First-principles data

## barium molybdate(VI) (BaMoO4) (space group Pnma)
r2SCAN+U results
calculated minimum direct band gap: 4.84 eV
expt.: BaMoO4 (scheelite, I41/a): optical gap 4.3 eV (powder, solid-state synthesis at 900 C, crystallite size 154 nm, UV-Vis absorption)